First-principles data

crystal, symmetry, case, theory, remark, result
CSe, "Pnma, no. 62", under 0.5 GPa pressure, r2SCAN+D3(BJ), without LO-TO splitting, top zone-centre optical mode 1057 cm^-1
AuPO4 (gold(III) phosphate), "C2/c, no. 15", -, SevenNet-0 (machine-learned potential), -, ΔH_f -1.35 eV atom⁻¹
VW2CN2, "C2, no. 5", -, PBEsol, -, theoretical band gap E_g 0.00 eV
L12 TaCo3, Pm-3m, +0.8% biaxial strain in the (111) plane, HSE06, -, electronic density of states near the Fermi level (within about 0.2 eV) 0.345 states/eV per atom; average Fermi velocity 4.432 10⁵ m/s; elastic strain energy 2.817 meV atom⁻¹; average of the two in-plane principal stresses (tension taken as positive) 4.724 GPa
NbO (niobium monoxide), "Pm-3m, no. 221", "biaxially strained by +3% in the (110) plane, cell otherwise fixed", PBEsol, -, electronic density of states near the Fermi level (within about 0.2 eV) 0.413 states/eV per atom; elastic strain energy 39.26 meV atom⁻¹; average of the two in-plane principal stresses (tension taken as positive) 15.99 GPa
In2Al4P3As3, "P3m1, no. 156", -2% (0001) biaxial strain, PET-OMAD-S (machine-learned potential), without LO-TO splitting, top zone-centre optical mode 449 cm^-1
ZrAgZnIn, "P4mm, no. 99", -, r²SCAN, -, electronic density of states near the Fermi level (within about 0.2 eV) 0.447 states/eV per atom; average Fermi velocity 5.549 10⁵ m/s
MgCd2O3, "P-3m1, no. 164", -, PBEsol, without LO-TO splitting, top zone-centre optical mode 496 cm^-1
SbNbO4, "P2_1/c, no. 14", -, SevenNet-l3i5+D3(BJ) (machine-learned potential), -, ΔH_f -2.05 eV atom⁻¹
Pt3Ni2In, "P4/mmm, no. 123", lattice fixed to that of Pt3Ni2Au, PET-OMat-S (machine-learned potential), -, lowest zone-center optical phonon frequency (negative if imaginary) 51.90 cm^-1
Ba3La4O9, R3, -, PBEsol, doubtful, direction-averaged hole mass m_h (harmonic mean) 2.245 mₑ
SnGe2SeS2, "Cm, no. 8", -, MACE-MPA-0 (machine-learned potential), -, maximum zone-centre vibrational frequency of the computational cell 246.4 cm^-1
Rb2YBiTe4, "P2/m, no. 10", -, v2-sregTM, -, theoretical smallest valence-to-conduction band gap at the same k-point 1.826 eV
RuPdAl2, "P4/mmm, no. 123", -, PBEsol, -, transverse acoustic velocity v_T in polycrystalline form 3.654 km/s; θ_D from the mean sound velocity 509.1 K
Cu2InBS4, "I-4, no. 82", -, PBEsol, -, ΔH_f -0.45 eV atom⁻¹
RhCu4Al5, "P4/m, no. 83", -, r²SCAN, -, ab-plane electron-phonon resistivity at room temperature 9.771 μΩ cm; c-axis ρ_e-ph at room temperature 8.964 μΩ cm; electron-phonon coupling parameter 0.307; average distance an electron travels between collisions at room temperature 17.07 nm
InAl3AsSb3, "Cm, no. 8", under 3 GPa pressure, PET-OMat-S (machine-learned potential), without LO-TO splitting, top zone-centre optical mode 361 cm^-1
KTaN2, "I-42d, no. 122", -, PBEsol, -, static ε_r 11.9
PdAg7, "Fm-3m, no. 225", -, HSE06, -, ΔH_f -0.05 eV atom⁻¹
Hf2AlGe2, C2/m, -, PET-OMAD-S (machine-learned potential), -, V/N 17.4 A^3/atom
TiIr2Ga, "I4/mmm, no. 139", -, PET-OMat-S (machine-learned potential), -, ΔH_f -0.77 eV atom⁻¹
YScV2O8, "I-4, no. 82", -, r²SCAN, -, K_0 164 GPa
Hg2GeSiSb4, I-4, -, PBEsol, -, V/N 30.4 A^3/atom
MgLaY, "I4mm, no. 107", -, PET-MAD-S 1.6 (machine-learned potential), without LO-TO splitting, top zone-centre optical mode 212 cm^-1
HfNb2N, "P4/nmm, no. 129", -, HSE06, -, electronic density of states near the Fermi level (within about 0.2 eV) 0.586 states/eV per atom
HfTaAg, "P4/nmm, no. 129", -, GAM, -, ΔH_f 0.06 eV atom⁻¹
LaGe5, Immm, "+2.25% biaxial strain in the (100) plane, other dimensions held", r²SCAN, -, electronic density of states near the Fermi level (within about 0.2 eV) 0.416 states/eV per atom; elastic strain energy 11.48 meV atom⁻¹; average of the two in-plane principal stresses (tension taken as positive) 3.658 GPa
YAg2Zn2, I4/mmm, -, LDA, without LO-TO splitting, top zone-centre optical mode 274 cm^-1
Ti4Pt3Cu, "Pmmm, no. 47", -, optB88-vdW, -, electronic density of states near the Fermi level (within about 0.2 eV) 1.105 states/eV per atom
Rb2K2Na4Se3S, "I4mm, no. 107", -, r2SCAN+D4, doubtful: it includes the strain energy of another functional's geometry, ΔH_f -1.29 eV atom⁻¹
K3NbO4, "Imm2, no. 44", -, r2SCAN0, -, theoretical band gap E_g 5.25 eV
TeSe2, "R-3m, no. 166", +3% (0001) biaxial strain, r2SCAN+D3(BJ), -, perpendicular strain ε_⊥ along the (0001) normal -2.845 %